| formula | symmetry | method | remark | net spin moment [μB per atom] |
|---|---|---|---|---|
| ScC (scandium monocarbide) | Pnma, orthorhombic | DFT-r2SCAN | - | 0.0 |
| Sn₂CdMgP₄ | I4̄, tetragonal | HSE06+D3 | - | 0.0 |
| Ag16Hg7TiSi8O32 | P1 | DFT-r2SCAN | - | 0.0 |
| Y2Hf2O5Se2 | I4/mmm | r²SCAN+rVV10 | - | 0.0 |
| NbIr | P4/mmm | DFT-r2SCAN | - | 0.0 |
| ZnRuNb₆ | P4/mmm, tetragonal | DFT-r2SCAN | - | 0.0 |
| SnInCuS₃ | Cmc2₁, orthorhombic | HSE06+D3 | - | 0.0 |
| GaKTe₂ | I4̄2d, tetragonal | DFT-HSE06 | - | 0.0 |
| AgTaP₄O₁₃ | P2₁2₁2₁, orthorhombic | DFT-r2SCAN | - | 0.0 |
| TaSr₂N₃ | C2/c, monoclinic | r²SCANh | - | 0.0 |
| Zr6CN | P-31c | DFT-r2SCAN | - | 0.0 |
| YPtAs | P63/mmc | r²SCAN+rVV10 | - | 0.0 |
| Sc2TeSe2 | Immm | r²SCAN+rVV10 | - | 0.0 |
| Sn₁₅TiTe₁₆ | Im3̄m, cubic | r²SCAN+rVV10 | the magnetic order is undecided | 0.1 |
| Fe₃Ta₄ | P6/mmm, hexagonal | DFT-r2SCAN | - | 0.7 |
| MgPbI₄ | P2/m, monoclinic | HSE06+D3 | - | 0.0 |